crystal; symmetry; system; functional; lowest zone-center optical phonon frequency (negative if imaginary) [cm^-1]
Ag2MgSiS4; Pmn2_1; -; PET-OMat-S (machine-learned potential); 36.37
LaB6; Pm-3m; at 4 GPa; PBEsol; 194.9
W6Ti; Fmmm; -; EAM (force field); 44.39
ordered Ge0.125Si0.875; Pm; -; GFN1-xTB (tight binding); 73.96
PdNi3; Fm-3m; under 4 GPa pressure; MEAM (force field); 224.1
strontium pernitride; I4/mmm; -; PBEsol; 244.9
tiemannite (mercury(II) selenide); -; (111)-plane biaxial strain: +1.2%; Stillinger-Weber (force field); 212.5
Al3P2As; P3m1; +1.5% axial strain in the [0001] direction; SevenNet-0 (machine-learned potential); 84.47